Calculated properties

Compound & System & Functional & Remark & Result \\
\hline
subsurface interstitial F under the Ni/Si-terminated NiSi(111) surface & axes b < a < c, 1.3 F atoms/nm², most stable site up to 2.15 Å deep & rev-vdW-DF2 & a host atom moved far off its site; metastable, as a structure with a displaced host atom lies lower & largest displacement of a host atom 1.49 Å; strain energy of the host lattice 1.96 eV \\
amorphous InGaZnO4 & O atom (neighbours Zn at 1.92 Å (which has 5 O), Zn at 2.00 Å (4 O), In at 2.09 Å (6 O), In at 2.51 Å (6 O); 2.52 Å from the defect) at interstitial H (charge 0; as H on metal; nearest metals Zn at 1.7 Å, In at 2.1 Å, In at 2.7 Å, In at 3.1 Å and Ga at 3.3 Å) & LAK on r²SCAN geometries & a learned potential made the glass; the structure isn't a minimum in HSE06; this form is never the stable one in HSE06 & isotropic ¹⁷O hyperfine coupling -35.4 MHz; principal ¹⁷O hyperfine value (smallest in size) -18.7 MHz; principal ¹⁷O hyperfine value (middle in size) -18.9 MHz; principal ¹⁷O hyperfine value (largest in size) -68.6 MHz \\
the reaction SiH2Cl2* → SiH2Cl* + Cl* on Si-terminated C54-TiSi2(111) precovered with 3.7 N(CH3)2 per nm² & 1.36 nm² cell & RPBE//rev-vdW-DF2 & not checked against measurements; an adsorbed state may be short-lived; it may split as it lands; the layer rearranges into a higher form than its reference, and a lower one may exist & reaction energy (each species adsorbed separately) 0.48 eV \\
aqueous oxidation of the Si-Si bond of Si(GeH3)2(OH)-SiH3 (a cluster model of SiGe) by peracetic acid & 3 additional explicit water molecules, 1 M etchant, stepwise oxidation & PBE0-D3(BJ)/SMD//B3LYP-D4 & this method missed its lab check & Gibbs energy barrier at 25 °C (largest rise from the reactants or any minimum reached first) 79.3 kJ/mol; log10 of the Eyring rate per bond in s⁻¹ (25 °C, 1 mol/L of etchant) -1.1 \\
polar orthorhombic (Pca21) Hf0.5Zr0.5O2 with La on 6.25% of the cation sites, compensating vacancies on 1.56% of the O sites and uncompensated vacancies on 3.12% of the O sites & stress-free, one quasi-random Hf15Zr15La2O61 cell, single domain, axis 1 the long one and 3 along the polarization as counted from fluorite & r2SCAN & not checked against measurements & piezoelectric constant d33 -2.7 pm/V; piezoelectric constant d31 -3.0 pm/V; piezoelectric constant d32 -2.7 pm/V; piezoelectric constant d15 -4.4 pm/V; piezoelectric constant d24 6.1 pm/V; piezoelectric constant d33,f of a clamped film (along c) -4.49 pm/V \\
the gas-phase dissociation TiCl2(NMe2)2⁺ → TiCl(NMe2)2 + Cl⁺ & - & ωB97M-V//ωB97X-D3(BJ) & not checked against measurements & dissociation energy at 0 K 9.45 eV \\
amorphous In-Ga-O with In:Ga = 1:2 & Ga atom (bonded to 4 O at 1.84 to 1.87 Å), non-defective cell, melt-quench realization 1 & LAK on r²SCAN geometries & such values missed their lab check; a learned potential made the glass & quadrupole coupling C_Q of ⁷¹Ga -19.2 MHz \\
tetragonal (P42/nmc) ZrO2 with Ti on 6.25% of the cation sites & clamped to the polar phase's (001) plane at -3% biaxial strain, in its own lowest orientation, one quasi-random Zr30Ti2O64 cell & r²SCAN+rVV10 & - & effective coordination number of Ti 4.3; mean bond length of Ti 1.883 Å; effective coordination number of Zr 6.4; mean bond length of Zr 2.127 Å; effective coordination number of O 3.1; mean bond length of O 2.108 Å \\
pair of neutral Ni and Pt atoms in vacuum & lowest state found, E(AB) − E(A) − E(B) & scalar-relativistic LDA & not checked against measurements; lacks spin-orbit coupling, which matters here & interaction energy (1 Å apart) 150.3 eV; interaction energy (1.1 Å apart) 90.73 eV; interaction energy (1.2 Å apart) 54.45 eV; interaction energy (1.3 Å apart) 32.02 eV; interaction energy (1.4 Å apart) 17.90 eV; interaction energy (1.5 Å apart) 8.913 eV \\
cassiterite (tin dioxide) & Ga dopant on a Sn site, charge +1, spin 1, about C2v symmetry, nucleus: Sn with 6 O at 2.01 to 2.19 Å, 2.19 Å from the atom with the most spin, mean of 2 alike & PBEsol on HSE06 geometries & not a gapped ground state in this method & net spin on the atom (in its Voronoi cell) -0.006 electrons \\
BiCl$_3$ in solid form & molecular crystal, space group Pnma & rev-vdW-DF2 & this method missed its lab check on differences between like compounds; the crystal's bond lengths may be wrong, to judge by measurements & change in zero-point energy on sublimation -2.1 kJ/mol \\
regular-density glassy SiO$_2$ (structure created by bond switching) & one CH4 molecule, at the migration bottleneck of one glass model, inside a ring with 8 Si and 8 O members, centred 2.13 Å from the nearest atom before gas insertion, tightest contact 2.18 Å from guest H to host O & transition-state theory on r²SCAN+rVV10 & not checked against measurements; the glass is a bond-switching model; uncertain by an order of magnitude or more; a real film may be far more permeable & log10 of the permeability in mol/(m s Pa) (that cell's, dilute gas, 25 °C) -40.3; log10 of the permeability in mol/(m s Pa) (that cell's, dilute gas, 200 °C) -31.1; log10 of the permeability in mol/(m s Pa) (that cell's, dilute gas, 400 °C) -26.4; log10 of the permeability in mol/(m s Pa) (that cell's, dilute gas, 900 °C) -21.5 \\